Computed values

GaN (P63mc) with F on 2.78% of the N sites (1.2×10²¹ cm⁻³), periodic array of neutral dopants, at the undoped r2SCAN lattice, third-lowest competing form, site symmetry 3m by r2SCAN (remark: not checked against measurements) -> energy relative to the preferred form with site symmetry m 0.41 eV, mean NN distance dNN of F 2.163 Å, shortest nearest-neighbour bond length at the fluorine atom 1.843 Å, longest bond distance from F to its first coordination shell 2.270 Å, off-site displacement of the fluorine atom 0.69 Å
1.3×10²¹ cm⁻³ V-doped SiC (polytype 4H, P63mc, Si-site dopant fraction 2.78%), periodic array of neutral dopants, site beside 4 C (quasi-cubic), at the undoped r2SCAN lattice, lowest competing form, site symmetry 3m by r2SCAN (remark: not checked against measurements) -> energy relative to the preferred form with site symmetry m 0.11 eV, mean NN distance dNN of V 1.966 Å, shortest nearest-neighbour bond length at the vanadium atom 1.960 Å, longest bond distance from V to its first coordination shell 1.985 Å, off-site displacement of the vanadium atom 0.04 Å, magnetic moment per dopant atom 1 μB
N-doped 4H-SiC (P6₃mc, 0.781% of Si sites substituted, 3.8×10²⁰ cm⁻³), periodic array of neutral dopants, site beside 4 C (quasi-cubic), at the undoped r2SCAN lattice, third-lowest competing form, site symmetry 3m by r2SCAN (remark: not checked against measurements) -> energy relative to the preferred form with site symmetry m 0.46 eV, mean NN distance dNN of N 1.772 Å, shortest nearest-neighbour bond length at the nitrogen atom 1.695 Å, longest bond distance from N to its first coordination shell 1.797 Å, off-site displacement of the nitrogen atom 0.04 Å, magnetic moment per dopant atom 0.79 μB